First-principles data

| Formula | Symmetry | Case | Method | Remark | Energy of substitution [eV] |
|---|---|---|---|---|---|
| SnGe6S3Te4 | Cm | N substituting for S (next to 3 Ge), 1 in 6 | HSE06 hybrid DFT | doubtful: it includes the strain energy of another functional's geometry | 1.92 |
| Cd₂Hg₃Zn₃Te₈ | #81 | Sb incorporated on the Zn sublattice (Sb_Zn) (site 2 of 2), sublattice concentration 1/6 | GAM | doubtful | 1.31 |
| Ti3Ir2Ge3 | P-62m | Ga substituting for Ge, 1 in 9 | r²SCAN+D3(BJ) | - | 0.09 |
| Ba₅Ag₂Sn | #69 | Pb incorporated on the Ag sublattice (Pb_Ag), sublattice concentration 1/8 | DFT (PBEsol) | - | -0.84 |
| Ta₂WVS₈ | #156 | Sb incorporated on the S sublattice (Sb_S) (site 6 of 8), sublattice concentration 1/24 | HSE06+D3(BJ) | doubtful: it includes the strain energy of another functional's geometry | 2.89 |
| Cs₃LaI₆ | #84 | Br incorporated on the I sublattice (Br_I) (5-fold site), sublattice concentration 1/24 | DFT (PBEsol) | - | -0.46 |
| KBa2BiO | P2/m | S substituting for O, 1 in 6 | HSE06 hybrid DFT | - | 1.34 |
| OsRuP₄ | #10 | Co incorporated on the Ru sublattice (Co_Ru), sublattice concentration 1/8 | DFT-LDA | doubtful: it includes the strain energy of another functional's geometry | 0.56 |
| CdSiN₂ | #122 | B incorporated on the Si sublattice (B_Si), sublattice concentration 1/8 | r2SCAN meta-GGA | - | 3.70 |
| NbTi₅Si₆ | #71 | As incorporated on the Si sublattice (As_Si) (site 1 of 3), sublattice concentration 1/12 | WC | doubtful: it includes the strain energy of another functional's geometry | 0.14 |
| SrI2 | Pbca | Te substituting for I (3-fold site), 1 in 16 | DFT (PBEsol) | - | 2.35 |
| Sr₅In₃ | #69 | Cd incorporated on the In sublattice (Cd_In) (site 1 of 3), sublattice concentration 1/12 | r²SCAN+rVV10 | - | 0.70 |
| Ta4W3 | R-3m | Nb substituting for Ta (next to 5 Ta and 3 W), 1 in 16 | DFT (PBEsol) | - | -0.02 |
| Sc₃CoIn₃Ge₂ | #157 | Al incorporated on the Ge sublattice (Al_Ge), sublattice concentration 1/6 | HSE06 hybrid DFT | - | 0.48 |
| Ti₂Hf₂MoC₅ | #166 | vanadium incorporated on the Hf sublattice, sublattice concentration 1/8 | HSE06 hybrid DFT | doubtful: it includes the strain energy of another functional's geometry | 1.29 |
| BaNiGe | #62 | Si incorporated on the Ge sublattice (Si_Ge), sublattice concentration 1/8 | DFT (PBEsol) | - | 0.05 |